Calculated properties

PBEsol gives the band of the Hf-N stretch of N bonded to two C and Hf (mixed with the rock of CH3 bonded to N; symmetric N-C stretch of CH3 bonded to N; the higher in wavenumber of 2 such; one mode per cell) at the reacting site before the step O-Hf(C5H5)(NMe2)2* → O-HfH(C5H5)(NMe2)* + MeN=CH2 (earlier: HfCp(NMe2)3 binds at O-H and loses NMe2 as HNMe2) on α-cristobalite SiO2(101) with 4.9 single silanols per nm² (1.6 nm² cell) (remark: such values missed their lab check in r2SCAN+rVV10) a ν̃_harm of 528 1/cm.

rev-vdW-DF2 gives the band of the symmetric N-H stretch of weakly hydrogen-bonded NH2 bonded to Si (3 modes per cell) at the reacting site before the step N-H* + SiPh(OMe)3 → N-SiPh(OMe)2* + MeOH on β-phase Si3N4 (0001) surface with areal densities of 6.0 NH2/nm² and 6.0 NH/nm² (1.5 nm² cell) (remark: such values missed their lab check in r2SCAN+rVV10) an intensity-weighted band center in the harmonic approximation of 3391 1/cm.

PBEsol at r2SCAN's lattice gives an interstitial chromium atom paired with a substitutional boron atom in Si-I (charge +1, Cs but nearly C3v symmetry, local vibrational mode: the highest of 2) an ω_harm (64-site cell, 1 k-point) of 641 1/cm.

r2SCAN predicts that gallium-site beryllium paired with gallium-site aluminum in wurtzite GaN (space group P63mc) (charge 0, Cs symmetry, local vibrational mode: the 6th highest of 8, in a phonon gap) (remark: its lab check passed, but had no case like this) has a ν_harm of 395 1/cm.

r2SCAN predicts that Si on Hf's site next to Si on Hf's site in monoclinic HfO2 (space group P21/c) (charge +1, C1 symmetry, local vibrational mode: the highest of 2, mainly a stretch of O-Si) (remark: its lab check passed, but had no case like this) has a ν_harm of 947 1/cm, an ω_harm (96-site cell, 1 k-point) of 944 1/cm, a harmonic frequency with ³⁰Si replacing ²⁸Si at both Si sites of the defect of 942 1/cm and a harmonic vibrational frequency with ¹⁸O substituted for ¹⁶O at an O site 1.64 Å from the defect Si atom of 908 1/cm.